First-principles data

Calculations on hexagonal AlSi₅Sr₄Zn₂ (P6̄m2, no. 187) with r2SCAN meta-GGA yield a number of 3d electrons per zinc atom in filled states of 10, a Zn 3d-band center vs. EF (occupied states) of -7.49 eV, a number of 3p electrons per aluminum atom in filled states of 2.5, an Al 3p-band center vs. EF (occupied states) of -3.19 eV, a number of 3p electrons per silicon atom in filled states of 3.7 and a Si 3p-band center vs. EF (occupied states) of -2.66 eV.

Calculations on orthorhombic CsI₃LiRb (Cmcm, no. 63) with r²SCAN+rVV10 yield a number of 5p electrons per cesium atom in filled states of 6.0, a Cs 5p-band center vs. VBM (occupied states) of -7.33 eV, a number of 4p electrons per rubidium atom in filled states of 6.0, a Rb 4p-band center vs. VBM (occupied states) of -9.98 eV, a number of 5p electrons per iodine atom in filled states of 5.7 and an I 5p-band center vs. VBM (occupied states) of -0.95 eV.

With r²SCAN+rVV10, we obtain for trigonal MoSeTe (P3̄m1, no. 164) a number of 4p electrons per selenium atom in filled states of 4.2 and a Se 4p-band center vs. VBM (occupied states) of -3.59 eV.

With r2SCAN meta-GGA, we obtain for cubic beryllium oxide (Pm3̄n, no. 223) a number of 2p electrons per oxygen atom in filled states of 5.0 and an O 2p-band center vs. VBM (occupied states) of -2.84 eV.

With r2SCAN meta-GGA, we obtain for monoclinic AsLaO₃ (P2₁/c, no. 14) a number of 5d electrons per lanthanum atom in filled states of 1.1, a La 5d-band center vs. VBM (occupied states) of -3.21 eV, a number of 4f electrons per lanthanum atom in filled states of 0.2, a La 4f-band center vs. VBM (occupied states) of -2.26 eV, a number of 4s electrons per arsenic atom in filled states of 1.2 and an As 4s-band center vs. VBM (occupied states) of -7.14 eV.

With r²SCAN+rVV10, we obtain for monoclinic InScTe₃Zn (P2₁/m, no. 11) a number of 5p electrons per indium atom in filled states of 1.1, a number of 5s electrons per tellurium atom in filled states of 1.8, a Te 5s-band center vs. VBM (occupied states) of -11.37 eV, a number of 5p electrons per tellurium atom in filled states of 4.7 and a Te 5p-band center vs. VBM (occupied states) of -2.80 eV.

With r2SCAN meta-GGA, we obtain for triclinic Bi₂Fr₂O₅ (P1, no. 1) a number of 6s electrons per bismuth atom in filled states of 1.3, a Bi 6s-band center vs. VBM (occupied states) of -8.48 eV, a number of 6p electrons per bismuth atom in filled states of 1.3, a Bi 6p-band center vs. VBM (occupied states) of -3.09 eV, a number of 2p electrons per oxygen atom in filled states of 5.0 and an O 2p-band center vs. VBM (occupied states) of -1.67 eV.

Calculations on orthorhombic AgGa₂Y₆ (Immm, no. 71) with r2SCAN meta-GGA yield a number of 4p electrons per gallium atom in filled states of 2.6 and a Ga 4p-band center vs. EF (occupied states) of -1.67 eV.

With r2SCAN meta-GGA, we obtain for orthorhombic Cd₂PdSr (Cmcm, no. 63) a number of 4d electrons per palladium atom in filled states of 9.7, a Pd 4d-band center vs. EF (occupied states) of -2.84 eV, a number of 4d electrons per cadmium atom in filled states of 10 and a Cd 4d-band center vs. EF (occupied states) of -9.02 eV.

Calculations on tetragonal LaSiV (P4/nmm, no. 129) with r2SCAN meta-GGA yield a number of 3p electrons per silicon atom in filled states of 3.0 and a Si 3p-band center vs. EF (occupied states) of -2.39 eV.

With r²SCAN+rVV10, we obtain for monoclinic ordered Cs₀.₅Rb₀.₅SeH (Pm, no. 6) a number of 4p electrons per selenium atom in filled states of 4.9 and a Se 4p-band center vs. VBM (occupied states) of -1.17 eV.

Calculations on orthorhombic BaMnN₃ (Cmcm, no. 63) with r2SCAN meta-GGA yield a number of 5p electrons per barium atom in filled states of 6.0, a Ba 5p-band center vs. EF (occupied states) of -13.67 eV, a number of 3d electrons per manganese atom in filled states of 5.3, a Mn 3d-band center vs. EF (occupied states) of -3.38 eV, a number of 2p electrons per nitrogen atom in filled states of 3.7 and a N 2p-band center vs. EF (occupied states) of -5.28 eV.

Calculations on tetragonal CaIrSi₂Tc (I4̄m2, no. 119) with r2SCAN meta-GGA yield a number of 4d electrons per technetium atom in filled states of 6.6, a Tc 4d-band center vs. EF (occupied states) of -2.05 eV, a number of 5d electrons per iridium atom in filled states of 8.2, an Ir 5d-band center vs. EF (occupied states) of -3.17 eV, a number of 3p electrons per silicon atom in filled states of 3.0 and a Si 3p-band center vs. EF (occupied states) of -3.64 eV.

With r2SCAN meta-GGA, we obtain for tetragonal Au₂InY₃ (P4/mmm, no. 123) a number of 4d electrons per yttrium atom in filled states of 2.1, an Y 4d-band center vs. EF (occupied states) of -2.48 eV, a number of 5d electrons per gold atom in filled states of 9.6, an Au 5d-band center vs. EF (occupied states) of -5.06 eV, a number of 5s electrons per indium atom in filled states of 1.2 and an In 5s-band center vs. EF (occupied states) of -5.84 eV.

Calculations on tetragonal Cs₂EuSb₂Sr (P4̄m2, no. 115) with r²SCAN+rVV10 yield a number of 5p electrons per cesium atom in filled states of 6.0, a Cs 5p-band center vs. VBM (occupied states) of -10.44 eV, a number of 5d electrons per europium atom in filled states of 1.4, a number of 4f electrons per europium atom in filled states of 7.0, a Eu 4f-band center vs. VBM (occupied states) of -0.02 eV and a number of 5s electrons per antimony atom in filled states of 1.7.

Calculations on tetragonal MoZn₄Zr₅ (P4/mmm, no. 123) with r2SCAN meta-GGA yield a number of 4d electrons per zirconium atom in filled states of 3.4, a Zr 4d-band center vs. EF (occupied states) of -1.62 eV, a number of 4d electrons per molybdenum atom in filled states of 5.5, a Mo 4d-band center vs. EF (occupied states) of -1.51 eV, a number of 3d electrons per zinc atom in filled states of 9.9 and a Zn 3d-band center vs. EF (occupied states) of -7.18 eV.